MoNi2Si2 (R-3m, No. 166) by r2SCAN (remark: the magnetic order is undecided) -> maximum local moment m_max 0.22 μ_B, magnetisation μ_0M 0.05 T, Fermi-level spin polarization magnitude 26 %, FM stabilisation energy against the most favourable competing order 2 meV per magnetic atom
ZrAs2O5 (C2/c, No. 15) by r2SCAN+rVV10 -> calculated E_g 3.15 eV
Ba8Mn8O21 (C2), (010) surface by r2SCAN (remark: may be polar) -> specific surface energy 0.98 J/m²
In3SnGeBiAs2 (R3m, No. 160) by r2SCAN -> incompressibility 49 GPa
MnGa3O6 (P-1, No. 2) by r2SCAN+U -> maximum local moment m_max 3.34 μ_B, magnetisation μ_0M 0.00 T, FM stabilisation energy against the most favourable competing order -11 meV per magnetic atom
TiVMoSe5 (Pmn21) by r2SCAN+rVV10 -> crystallographic density D_x 5.99 g/cm³, ΔE vs. competing phases 132 meV atom⁻¹, cohesive energy (E_coh) 4.59 eV per atom, DOS at E_F 0.30 per eV per atom
Sr2CrOsO6 (R-3) by r2SCAN+U -> ΔE_f -2.48 eV per atom
Gd4MgMnCr2O12 (P-1) by r2SCAN+U (remark: the magnetic order is undecided) -> net magnetic moment μ 1.25 μB per atom